Compound  Symmetry  Theory  Volume [Å³ per atom]
triclinic Li2NaGe3SeS5  P-1  HSEsol  22.2
LiY7Ni7TiF40  P1  r2SCAN+U  13.9
trigonal Ga16Ge15As8Te8  P3m1  DFT (r2SCAN)  26.3
tetragonal Zn7Cu4PdRh4Ge2  P4/mmm  r2SCAN+rVV10  13.0